Simulation summary

According to r2SCAN+rVV10, Ru(0001)-supported Ag6 cluster (lowest form found, unreacted with the surface) (remark: this method missed its lab check; the program warned about an electronic state) has a binding energy per atom against isolated adatoms (positive if bound) of 0.20 eV, an energy to detach one atom as an isolated adatom of 0.31 eV, an energy per atom relative to the bulk metal of -0.04 eV, a binding energy per atom against free atoms (positive if bound) of 3.21 eV, an energy to split into adsorbed clusters of 4 and 2 atoms of 0.48 eV and an energy to split into adsorbed clusters of 3 and 3 atoms of 0.46 eV.

At the LAK on r2SCAN geometries level, an In atom (bonded to 6 O at 2.05 to 2.36 Å) in amorphous In-Ga-Zn oxide (In:Ga:Zn = 10:1:1) (defect-free, quenched sample 4) (remark: such values missed their lab check, which had only other elements; a learned potential made the glass) shows a quadrupole coupling C_Q of ¹¹⁵In of 183 MHz.